We ran r2SCAN with HSE06 band edges on GaN(000-1) contacted by Ta2AlC (remark: this method failed its lab check) and found that its φBn is 0.85 eV and its φBp is 2.31 eV.
When Bi in place of Si at the interface of Y3Si5(0001) on Si(111) (1.3×10¹⁴ per cm²) is calculated with HSE06 (remark: a lone dopant may differ; an idealized interface; the same calculation in r2SCAN failed its lab check), the segregation energy from bulk Si is -0.79 eV, the E_seg (relative to bulk Y3Si5) is 0.58 eV, the partitioning energy (bulk Y3Si5 minus bulk Si) is -1.38 eV and the Schottky barrier height change for electrons relative to the clean interface is -0.12 eV.
We ran r2SCAN with hybrid band edges on the amorphous HfZnO3/4H-SiC heterojunction (remark: a learned potential made the glass) and found that its valence band discontinuity (barrier for holes from 4H-SiC into HfZnO3) is 1.979 eV.
We ran r2SCAN+rVV10 on zircon-type HfSiO4(110)/rutile RuO2(100) (remark: this method missed its lab check) and found that its static dielectric constant κ of the film's parent bulk crystal perpendicular to the interface is 11.4 and its ion-clamped dielectric constant of the film's bulk crystal perpendicular to the film plane is 3.66.
We ran r2SCAN+rVV10 on P-3m1 PtTe2(0001) on P63/m AcBr3(10-10) and found that its shortest interatomic distance across the interface is 3.29 Å and its dipole potential step across the interface is 0.00 eV.
We ran r2SCAN on the crystalline W3HfN4/amorphous ZrO2 interface, interfacial oxygen 2 nm⁻² (remark: a learned potential made the glass; this method failed its lab check) and found that its eWF is 3.998 eV.
We ran r2SCAN+rVV10 on tetragonal MoO2(001)/cubic CaTe(100) (remark: this method failed a lab check: work of separation) and found that its work of separation W_sep is 0.79 J/m^2.
We ran r2SCAN+rVV10 on Fm-3m Rh(111) on Cmcm BaZnOS(010) and found that its shortest interatomic distance across the interface is 2.29 Å and its dipole potential step across the interface is 1.40 eV.
When spinel ZnRh2O4(110) on tetragonal HfO2(100) is calculated with r2SCAN+rVV10 with HSE06 band edges, the Ev(ZnRh2O4) - Ev(HfO2) is 2.04 eV and the Ec(ZnRh2O4) - Ec(HfO2) is -1.33 eV.
We ran r2SCAN with HSE06 band edges on BAs(001) contacted by Pd3Sn (remark: this method failed its lab check) and found that its φBn is 1.48 eV and its φBp is 0.28 eV.
We ran r2SCAN+rVV10 on cubic HfN(100)/orthorhombic CaCl2(100) and found that its shortest interatomic distance across the interface is 2.66 Å and its dipole potential step across the interface is -2.02 eV.
When Si(111) contacted by WP2 is calculated with r2SCAN with HSE06 band edges (remark: this method failed its lab check), the φBn is 0.48 eV and the φBp is 0.64 eV.
When Ba(110) deposited on fluorite-type BaF2(111) is calculated with r2SCAN+rVV10, the metal–substrate distance is 2.59 Å.
When X1-La2SiO5(010) on tetragonal SnO2(100) is calculated with r2SCAN+rVV10 with HSE06 band edges, the Ev(La2SiO5) - Ev(SnO2) is 1.03 eV and the Ec(La2SiO5) - Ec(SnO2) is 4.42 eV.
We ran a dielectric-dependent hybrid+SOC on the K0.5Ag0.5TaO3/SrZrO3 heterojunction, pseudomorphic on KTaO3(001) and found that its Ev(K0.5Ag0.5TaO3) - Ev(SrZrO3) is 0.598 eV, its calculated bandgap of K0.5Ag0.5TaO3 is 3.576 eV and its calculated bandgap of SrZrO3 is 5.897 eV.
When cubic ScPd3(110)/β-Ag2MoO4(110) is calculated with r2SCAN+rVV10, the shortest interatomic distance across the interface is 2.01 Å and the dipole potential step across the interface is -1.22 eV.
We ran r2SCAN+rVV10 on rhombohedral PtTe(0001)/rhombohedral CaPdF6(01-12) (remark: this method failed a lab check: work of separation) and found that its work of separation W_sep is 0.34 J/m^2.
When Zn0.875Mg0.125Se0.6875Te0.3125/AlP0.25Sb0.75 on InP(110) is calculated with HSE06+SOC, the Ev(Zn0.875Mg0.125Se0.6875Te0.3125) - Ev(AlP0.25Sb0.75) is -0.898 eV, the calculated bandgap of Zn0.875Mg0.125Se0.6875Te0.3125 is 1.824 eV and the calculated bandgap of AlP0.25Sb0.75 is 1.117 eV.
When GaN(000-1) contacted by Zn is calculated with r2SCAN, the interfacial energy per unit area (γ_int) is 1.17 J/m^2.
When the SrZr0.5Ge0.5O3/AgTa0.25Nb0.75O3 heterojunction, pseudomorphic on AgTa0.25Nb0.75O3(001) is calculated with a dielectric-dependent hybrid+SOC (remark: this method failed a lab check: barrier for electrons), the Ec(AgTa0.25Nb0.75O3) - Ec(SrZr0.5Ge0.5O3) is -3.202 eV.
When ZnO(0001) contacted by Sc5Pb3 is calculated with r2SCAN with HSE06 band edges (remark: this method failed its lab check), the φBn is -0.91 eV and the φBp is 3.41 eV.
We ran HSE06+SOC on the In0.375Al0.625As/In0.4375Al0.5625As0.875P0.125 heterojunction, pseudomorphic on InP(001) and found that its Ec(In0.4375Al0.5625As0.875P0.125) - Ec(In0.375Al0.625As) is -0.042 eV, its Ev(In0.375Al0.625As) - Ev(In0.4375Al0.5625As0.875P0.125) is 0.027 eV, its calculated bandgap of In0.375Al0.625As is 1.611 eV and its calculated bandgap of In0.4375Al0.5625As0.875P0.125 is 1.596 eV.
When Si(111) contacted by Ti3Pt is calculated with r2SCAN, the interfacial energy per unit area (γ_int) is 0.12 J/m^2.
When amorphous Y0.6Al0.4O1.5 on monolayer MoS2 is calculated with r2SCAN with hybrid band edges (remark: a learned potential made the glass; this method failed its lab check), the conduction band discontinuity (Y0.6Al0.4O1.5 minus MoS2) is 3.215 eV and the valence band discontinuity (barrier for holes from MoS2 into Y0.6Al0.4O1.5) is 0.903 eV.
We ran r2SCAN+rVV10 on tetragonal TiAl(101)/SiO2(101) (I-42d) and found that its shortest interatomic distance across the interface is 2.06 Å.
When the largely disordered MoTl/amorphous ZrO2 interface, interfacial oxygen 4.5 nm⁻² is calculated with r2SCAN with HSE06 band edges (remark: a learned potential made the glass; doubtful), the φBp is 3.251 eV.
We ran r2SCAN+rVV10 with HSE06 band edges on tetragonal CdZnTe2(100) [zincblende (110)] on orthorhombic YF3(010) and found that its Ev(CdZnTe2) - Ev(YF3) is 5.57 eV and its Ec(CdZnTe2) - Ec(YF3) is -3.22 eV.
When Pd(111) deposited on fluorite-type ThO2(111) is calculated with r2SCAN+rVV10, the metal–substrate distance is 2.22 Å.
We ran r2SCAN+rVV10 on P-3m1 BaMg2As2(10-11) on Fd-3m C(111) and found that its shortest interatomic distance across the interface is 2.09 Å.
When BeTe(001) contacted by Sr is calculated with r2SCAN with HSE06 band edges (remark: this method failed a lab check: a barrier's change between two contacts on one III–V crystal; this method failed a lab check: a barrier's change between two nitrides or other such compounds on Si or Ge), the φBn is 0.95 eV and the φBp is 1.46 eV.
When orthorhombic NiSi(001)/hexagonal BaAg5(0001) is calculated with r2SCAN+rVV10, the work of separation W_sep is 2.35 J/m^2, the shortest interatomic distance across the interface is 2.44 Å and the contact potential difference Φ(NiSi) − Φ(BaAg5) is 0.50 eV.
When η′-Cu6Sn5(100)/cubic KTaO3(110) is calculated with r2SCAN+rVV10, the shortest interatomic distance across the interface is 1.95 Å and the dipole potential step across the interface is 0.57 eV.